Calculated properties

| Compound | Case | Functional | Remark | Result |
|---|---|---|---|---|
| free pair of neutral sodium and lutetium atoms | lowest-lying state found, measured from the free-atom dissociation limit | scalar-relativistic LDA | not checked against measurements | interaction potential at an internuclear distance of 2 Å 2.326 eV; interaction potential at an internuclear distance of 2.2 Å 1.209 eV; interaction potential at an internuclear distance of 2.4 Å 0.591 eV; interaction potential at an internuclear distance of 2.6 Å 0.054 eV; interaction potential at an internuclear distance of 2.8 Å -0.274 eV; interaction potential at an internuclear distance of 3 Å -0.505 eV |
| free pair of neutral phosphorus and barium atoms | lowest-lying state found, measured from the free-atom dissociation limit | scalar-relativistic MP2 | not checked against measurements | interaction potential at an internuclear distance of 0.3 Å 5803.3 eV; interaction potential at an internuclear distance of 0.35 Å 3930.6 eV; interaction potential at an internuclear distance of 0.6 Å 890.7 eV; interaction potential at an internuclear distance of 0.7 Å 539.6 eV; interaction potential at an internuclear distance of 0.8 Å 345.7 eV; interaction potential at an internuclear distance of 0.9 Å 235.2 eV |
| free pair of neutral neon and palladium atoms | lowest-lying state found, measured from the free-atom dissociation limit | scalar-relativistic CCSD(T) | not checked against measurements | interaction potential at an internuclear distance of 2 Å 0.714 eV; interaction potential at an internuclear distance of 2.2 Å 0.315 eV; interaction potential at an internuclear distance of 2.4 Å 0.143 eV; interaction potential at an internuclear distance of 2.6 Å 0.064 eV |
| free pair of neutral carbon and cobalt atoms | lowest-lying state found, measured from the free-atom dissociation limit | scalar-relativistic ωB97M-V | not checked against measurements | interaction potential at an internuclear distance of 0.1 Å 11472.1 eV; interaction potential at an internuclear distance of 0.125 Å 7987.0 eV; interaction potential at an internuclear distance of 0.15 Å 5809.2 eV; interaction potential at an internuclear distance of 0.2 Å 3313.9 eV; interaction potential at an internuclear distance of 0.25 Å 2035.3 eV; interaction potential at an internuclear distance of 0.3 Å 1332.2 eV |
| free pair of neutral fluorine and silicon atoms | lowest-lying state found, measured from the free-atom dissociation limit | scalar-relativistic PBE0 | not checked against measurements | interaction potential at an internuclear distance of 0.8 Å 73.41 eV; interaction potential at an internuclear distance of 0.9 Å 38.24 eV; interaction potential at an internuclear distance of 1 Å 18.01 eV; interaction potential at an internuclear distance of 1.1 Å 6.548 eV; interaction potential at an internuclear distance of 1.2 Å 0.164 eV; interaction potential at an internuclear distance of 1.3 Å -3.284 eV |
| free pair of neutral fluorine and platinum atoms | lowest-lying state found, measured from the free-atom dissociation limit | scalar-relativistic CCSD(T) | not checked against measurements | interaction potential at an internuclear distance of 0.25 Å 6743.5 eV; interaction potential at an internuclear distance of 0.3 Å 4334.8 eV; interaction potential at an internuclear distance of 0.35 Å 2893.4 eV; interaction potential at an internuclear distance of 0.4 Å 2010.1 eV; interaction potential at an internuclear distance of 0.45 Å 1438.8 eV; interaction potential at an internuclear distance of 0.5 Å 1046.7 eV |
| free pair of neutral lithium and molybdenum atoms | lowest-lying state found, measured from the free-atom dissociation limit | scalar-relativistic ωB97M-V | not checked against measurements | interaction potential at an internuclear distance of 0.8 Å 66.25 eV; interaction potential at an internuclear distance of 0.9 Å 42.09 eV; interaction potential at an internuclear distance of 1 Å 26.81 eV; interaction potential at an internuclear distance of 1.1 Å 17.25 eV; interaction potential at an internuclear distance of 1.2 Å 11.37 eV; interaction potential at an internuclear distance of 1.3 Å 7.822 eV |
| free pair of neutral zirconium and cesium atoms | lowest-lying state found, measured from the free-atom dissociation limit | scalar-relativistic CCSD(T) | not checked against measurements | interaction potential at an internuclear distance of 0.8 Å 644.6 eV; interaction potential at an internuclear distance of 0.9 Å 417.5 eV; interaction potential at an internuclear distance of 1 Å 281.1 eV; interaction potential at an internuclear distance of 1.1 Å 193.1 eV; interaction potential at an internuclear distance of 1.2 Å 133.7 eV; interaction potential at an internuclear distance of 1.3 Å 93.65 eV |
| free pair of neutral vanadium and zirconium atoms | lowest-lying state found, measured from the free-atom dissociation limit | scalar-relativistic MP2 | not checked against measurements; less sure, as one determinant describes the pair poorly; far from CCSD(T), as second order isn't enough | interaction potential at an internuclear distance of 1.5 Å 2.117 eV |
| an isolated pair of neutral Cl and Sb atoms | lowest electronic state found, relative to the separate atoms | scalar-relativistic LDA | not checked against measurements | interaction potential at an internuclear distance of 0.25 Å 9052.7 eV; interaction potential at an internuclear distance of 0.3 Å 6041.7 eV; interaction potential at an internuclear distance of 0.35 Å 4106.0 eV; interaction potential at an internuclear distance of 0.4 Å 2879.2 eV; interaction potential at an internuclear distance of 0.45 Å 2088.7 eV; interaction potential at an internuclear distance of 0.5 Å 1559.5 eV |
| free pair of neutral fluorine and rubidium atoms | lowest-lying state found, measured from the free-atom dissociation limit | scalar-relativistic MP2 | not checked against measurements | interaction potential at an internuclear distance of 0.45 Å 938.4 eV; interaction potential at an internuclear distance of 0.5 Å 700.0 eV; interaction potential at an internuclear distance of 0.6 Å 409.0 eV; interaction potential at an internuclear distance of 0.7 Å 240.1 eV; interaction potential at an internuclear distance of 0.8 Å 140.1 eV; interaction potential at an internuclear distance of 0.9 Å 82.67 eV |
| free pair of neutral helium and bromine atoms | lowest-lying state found, measured from the free-atom dissociation limit | scalar-relativistic LDA | not checked against measurements | interaction potential at an internuclear distance of 2.2 Å 0.064 eV; interaction potential at an internuclear distance of 2.4 Å -0.008 eV; interaction potential at an internuclear distance of 2.6 Å -0.030 eV; interaction potential at an internuclear distance of 2.8 Å -0.032 eV |
| free pair of neutral iron and rubidium atoms | lowest-lying state found, measured from the free-atom dissociation limit | scalar-relativistic LDA | not checked against measurements | interaction potential at an internuclear distance of 0.6 Å 876.7 eV; interaction potential at an internuclear distance of 0.7 Å 514.3 eV; interaction potential at an internuclear distance of 0.8 Å 298.3 eV; interaction potential at an internuclear distance of 0.9 Å 175.0 eV; interaction potential at an internuclear distance of 1 Å 107.1 eV; interaction potential at an internuclear distance of 1.1 Å 66.42 eV |
| free pair of neutral beryllium and bismuth atoms | lowest-lying state found, measured from the free-atom dissociation limit | scalar-relativistic CCSD(T) | not checked against measurements; lacks spin-orbit coupling, which matters here | interaction potential at an internuclear distance of 0.8 Å 130.6 eV; interaction potential at an internuclear distance of 0.9 Å 83.58 eV; interaction potential at an internuclear distance of 1 Å 54.91 eV; interaction potential at an internuclear distance of 1.1 Å 36.91 eV; interaction potential at an internuclear distance of 1.2 Å 25.20 eV; interaction potential at an internuclear distance of 1.3 Å 17.35 eV |
| free pair of neutral silicon and zinc atoms | lowest-lying state found, measured from the free-atom dissociation limit | scalar-relativistic MP2 | not checked against measurements | interaction potential at an internuclear distance of 1.1 Å 39.89 eV; interaction potential at an internuclear distance of 1.2 Å 26.41 eV; interaction potential at an internuclear distance of 1.3 Å 17.54 eV; interaction potential at an internuclear distance of 1.4 Å 11.46 eV; interaction potential at an internuclear distance of 1.5 Å 7.289 eV; interaction potential at an internuclear distance of 1.6 Å 4.412 eV |
| free pair of neutral helium and antimony atoms | lowest-lying state found, measured from the free-atom dissociation limit | scalar-relativistic CCSD(T) | not checked against measurements | interaction potential at an internuclear distance of 0.8 Å 58.31 eV; interaction potential at an internuclear distance of 0.9 Å 37.12 eV; interaction potential at an internuclear distance of 1 Å 23.84 eV; interaction potential at an internuclear distance of 1.1 Å 15.57 eV; interaction potential at an internuclear distance of 1.2 Å 10.41 eV; interaction potential at an internuclear distance of 1.3 Å 7.196 eV |
| free pair of neutral argon and krypton atoms | lowest-lying state found, measured from the free-atom dissociation limit | scalar-relativistic LDA | the same calculation in r2SCAN missed its lab check on noble gases' repulsion below 80 eV | interaction potential at an internuclear distance of 1.8 Å 10.31 eV; interaction potential at an internuclear distance of 2 Å 5.418 eV; interaction potential at an internuclear distance of 2.2 Å 2.731 eV; interaction potential at an internuclear distance of 2.4 Å 1.306 eV; interaction potential at an internuclear distance of 2.6 Å 0.578 eV; interaction potential at an internuclear distance of 2.8 Å 0.223 eV |
| an isolated pair of neutral Fe and Ga atoms | lowest electronic state found, relative to the separate atoms | scalar-relativistic ωB97M-V | not checked against measurements | interaction potential at an internuclear distance of 0.25 Å 8515.4 eV; interaction potential at an internuclear distance of 0.3 Å 5525.3 eV; interaction potential at an internuclear distance of 0.35 Å 3796.1 eV; interaction potential at an internuclear distance of 0.4 Å 2591.4 eV; interaction potential at an internuclear distance of 0.45 Å 1780.1 eV; interaction potential at an internuclear distance of 0.5 Å 1256.1 eV |
| an isolated pair of neutral Li and I atoms | lowest electronic state found, relative to the separate atoms | scalar-relativistic MP2 | not checked against measurements | interaction potential at an internuclear distance of 0.4 Å 671.9 eV; interaction potential at an internuclear distance of 0.45 Å 502.9 eV; interaction potential at an internuclear distance of 0.5 Å 384.3 eV; interaction potential at an internuclear distance of 0.6 Å 230.1 eV; interaction potential at an internuclear distance of 0.7 Å 140.4 eV; interaction potential at an internuclear distance of 0.8 Å 88.10 eV |
| free pair of neutral rhodium and lutetium atoms | lowest-lying state found, measured from the free-atom dissociation limit | scalar-relativistic ωB97M-V | not checked against measurements | interaction potential at an internuclear distance of 1.4 Å 24.99 eV; interaction potential at an internuclear distance of 1.5 Å 13.04 eV; interaction potential at an internuclear distance of 1.6 Å 5.652 eV; interaction potential at an internuclear distance of 1.8 Å -1.525 eV; interaction potential at an internuclear distance of 2 Å -3.838 eV |
| free pair of neutral cadmium and indium atoms | lowest-lying state found, measured from the free-atom dissociation limit | scalar-relativistic PBE0 | not checked against measurements | interaction potential at an internuclear distance of 1.4 Å 49.54 eV; interaction potential at an internuclear distance of 1.5 Å 32.70 eV; interaction potential at an internuclear distance of 1.6 Å 21.69 eV; interaction potential at an internuclear distance of 1.8 Å 9.513 eV; interaction potential at an internuclear distance of 2 Å 4.091 eV; interaction potential at an internuclear distance of 2.2 Å 1.605 eV |
| an isolated pair of neutral Se and Sn atoms | lowest electronic state found, relative to the separate atoms | scalar-relativistic ωB97M-V | not checked against measurements | interaction potential at an internuclear distance of 0.3 Å 10175.1 eV; interaction potential at an internuclear distance of 0.35 Å 6888.3 eV; interaction potential at an internuclear distance of 0.4 Å 4876.0 eV; interaction potential at an internuclear distance of 0.45 Å 3433.6 eV; interaction potential at an internuclear distance of 0.5 Å 2470.3 eV; interaction potential at an internuclear distance of 0.6 Å 1389.5 eV |
| free pair of neutral technetium and gold atoms | lowest-lying state found, measured from the free-atom dissociation limit | scalar-relativistic CCSD(T) | not checked against measurements | interaction potential at an internuclear distance of 0.4 Å 7737.8 eV; interaction potential at an internuclear distance of 1 Å 261.4 eV; interaction potential at an internuclear distance of 1.1 Å 162.9 eV; interaction potential at an internuclear distance of 1.2 Å 103.1 eV; interaction potential at an internuclear distance of 1.3 Å 65.96 eV; interaction potential at an internuclear distance of 1.4 Å 42.67 eV |
| free pair of neutral hydrogen and lithium atoms | lowest-lying state found, measured from the free-atom dissociation limit | scalar-relativistic LDA | not checked against measurements | interaction potential at an internuclear distance of 0.6 Å 11.30 eV; interaction potential at an internuclear distance of 0.7 Å 6.728 eV; interaction potential at an internuclear distance of 0.8 Å 3.572 eV; interaction potential at an internuclear distance of 0.9 Å 1.389 eV; interaction potential at an internuclear distance of 1 Å -0.111 eV; interaction potential at an internuclear distance of 1.1 Å -1.127 eV |